Calculated properties

Crystal  System  Method  Energy of substitution [eV]
Mn5Si3-type Y5Si3  Pt_Si center, 1 of 12 replaced  r2SCAN  -0.26